According to r²SCAN+rVV10//rev-vdW-DF2, NH2 adsorbed on the Ru(0001) surface precovered with 9.8 × 10^14 CH/cm² (1.02 nm² of surface per periodic cell) (remark: the same calculation in rev-vdW-DF2 missed its lab check on clean surfaces) has a formation energy (against NH3(g) and H2(g)) of -0.71 eV and a change in adsorption energy from the clean surface (positive if weaker) of 0.10 eV.
According to RPBE, C (Fd-3m) (relaxed [111] tensile loading at a fixed hydrostatic pressure of 4 GPa, with the pressurized crystal as the stress and strain reference) has a true tensile stress (at 1% tensile strain) of 11.3 GPa, a true tensile stress (at 2.5% tensile strain) of 27.0 GPa, a true tensile stress (at 5% tensile strain) of 49.1 GPa, a true tensile stress (at 7.5% tensile strain) of 66.3 GPa, a true tensile stress (at 10% tensile strain) of 78.1 GPa and a true tensile stress (at 12.5% tensile strain) of 83.1 GPa.
According to HSE06-D3(BJ)//r²SCAN+rVV10 with a ωB97M-V cluster correction, the etch step (*Si)3Si• + CF4(g) → (*Si)3SiF + CF3(g) (the dangling bond taking F from CF4) on Si(111) covered by 1 ML F (one per top Si atom) (simulation cell with a 1.15 nm² cross-section parallel to the surface) (remark: not checked against measurements) has an adsorption energy before reaction (negative if bound) of -0.11 eV, a reaction energy (from the separated reactants to the separated products) of -0.10 eV, a reaction energy (from the separated reactants to the adsorbed products, before desorption) of -0.21 eV and a desorption energy of the gaseous product of 0.11 eV.
According to PBEsol (partly with r²SCAN force constants) + T-matrix and Boltzmann transport, B on Al's site in zinc-blende AlP (F-43m) (neutral, 1e20 defects/cm³) (remark: the same calculation in r2SCAN missed its lab check) has a lattice thermal conductivity at 200 K of 91.7 W/(m K), a lattice thermal conductivity at 400 K of 43.5 W/(m K) and a lattice thermal conductivity at 600 K of 28.5 W/(m K).
At the HSE06-D3(BJ)//r²SCAN+rVV10 level, the reaction MoO2Br2 → MoO2Br2* (in which the surface's N-H bond parts) on AlN(0001) slab in which three of every four top aluminum atoms carry NH2 and the fourth carries NH3 (cell footprint 1.00 nm²) (remark: not checked against measurements; the polar slab has an unscreened field) shows a reaction energy (from the separated reactants to the adsorbed products, with the surface annealed) of -1.03 eV.
At the scalar-relativistic PBE0 level, a single gas-phase pair of neutral Ga and Ag atoms (ΔE = E_pair − ΣE_atom, lowest electronic state identified) (remark: not checked against measurements) shows an interaction energy (2.2 Å apart) of -1.375 eV.
At the r²SCAN+rVV10 level, 5-atom Ir cluster on the Ir(111) surface (best structure from the search, no reaction with the substrate) (remark: this method missed its lab check; a larger cell may hold a lower, longer shape) shows an energy to detach one atom as an isolated adatom of 1.59 eV.
At the binary-encounter-Bethe (BEB) theory on Hartree-Fock orbitals with an ωB97M-V threshold level, gaseous BMe(NMe3) (name: methyl(trimethylamine)boron) (remark: not checked against measurements) shows a peak total electron-impact ionization cross section of 16.5 Å² and an electron energy at the peak of the ionization cross section of 70 eV.
At the rev-vdW-DF2//r²SCAN+rVV10 level, the reaction O-H* + Ti(NMe2)4 → O-Ti(NMe2)3* + HNMe2 (Ti(NMe2)4 = tetrakis(dimethylamido)titanium) at a full inhibitor layer of acetic acid (bound by AcOH + OH* → C2H3O2* + H2O; 3.4 per nm²) on a-SiO2 slab with 4.1 surface OH per nm² (cell footprint 1.45 nm²) (remark: not checked against measurements; from a constrained structure, not a true saddle; one patch of a glass that a learned potential made; the slab has a lower form) shows a transition-state energy (relative to the separated reactants) of 0.43 eV, an activation barrier (from the adsorbed state) of 1.05 eV and a shift of the transition-state energy by the inhibitor (inhibited less uninhibited surface, each at its best site) of 1.63 eV.
At the r2SCAN level, P42/nmc tetragonal Hf0.5Zr0.5O2, Mg on 3.12% of cation sites, compensating O vacancies on 1.56% of O sites (on a (111) polar-phase template at -2% epitaxial strain, in its own energetically favored orientation, one Zr16Hf15MgO63 quasirandom configuration) (remark: the same calculation in r2SCAN+rVV10 missed its lab check; the tetragonal cell is distorted, and is tetragonal only on average) shows an energy relative to the polar Pca21 film of 15.9 meV per formula unit.
At the PBE0-D3(BJ)//ωB97X-D3(BJ) level, the gas-phase oxidative addition of N2H4 to Co(CO)3 to form Co(NH2)2(CO)3 (remark: the same calculation in ωB97M-V missed its lab check on activation energies) shows an activation enthalpy at 298 K (from separated reactants, doublet path) of 89.4 kJ/mol.
According to CCSD(T)//ωB97X-D3(BJ), NiO(OH) → NiO + OH (gas phase) (remark: not checked against measurements) has a bond dissociation energy at 0 K of 3.30 eV.
At the HSE06 level, a missing O atom in hexagonal La2O3 (charge -1, spin 1/2, on the O site with 6 La at a mean 2.73 Å, about C3v symmetry, nucleus: La with 6 O at 2.37 to 2.85 Å, 3.72 Å from the atom with the most spin, mean of 3 alike) (remark: hardly checked against measurements for such a metal; this charge is never the stable one; the defect's images may have set the spin's place; the orbital term is left out, and may be large; the isotropic part lacks core polarization) shows an isotropic ¹³⁹La hyperfine coupling a of 13.0 MHz and an axial ¹³⁹La hyperfine coupling b (A∥ = a + 2b) of 6.00 MHz.
According to LAK, Mg2Ir5B2As (P4/mbm) (crystal structure from r2SCAN) has a product ρλ of resistivity and mean free path (constant mean free path, along a) of 30.5 ×10⁻¹⁶ Ω m², a product ρλ of resistivity and mean free path (constant mean free path, along c) of 9.31 ×10⁻¹⁶ Ω m² and a product ρλ of resistivity and mean free path (constant mean free path, from the conductivity's mean over directions) of 17.3 ×10⁻¹⁶ Ω m².
According to HSE06 on r²SCAN geometries, a Ga atom (bonded to 5 O; 3.24 Å from the defect) at interstitial H (charge -1; as a hydroxyl; nearest metals Ga at 2.4 Å, Ga at 2.4 Å, Zn at 2.5 Å, In at 3.1 Å and In at 3.2 Å) in amorphous InGaZnO4 generated with a cooling rate of 3 K/ps (remark: such values missed their lab check; a learned potential made the glass; metals trap two of the electrons, and in HSE06 such forms are almost never as stable as charge +1; includes a lasting rearrangement of the glass) has a quadrupole coupling C_Q of ⁷¹Ga of 20.9 MHz.
At the HSE06 on r²SCAN geometries level, an O atom (bonded to 1 Ga and 2 Zn at 1.84 to 1.98 Å) in a-Ga-Zn-O (cation ratio Ga:Zn = 1:5) (melt-quench model no. 2, without defects) (remark: such values missed their lab check; a learned potential made the glass) shows a quadrupole coupling C_Q of ¹⁷O of 4.31 MHz.